Calculated properties

compound; symmetry; case; theory; remark; formation energy [eV per atom]
GaAlSb2; R3m, no. 160; -; PBE+D3; doubtful: it includes the strain energy of another functional's geometry; -0.16
Sn2SiC; Cm, no. 8; -; DFT (LDA); -; 0.62
ReSSe; -; sheet; DFT (r2SCAN); doubtful: it includes the strain energy of another functional's geometry; -0.34
Ba2ScTaO6; Pmm2, no. 25; -; DFT-PBEsol; -; -3.27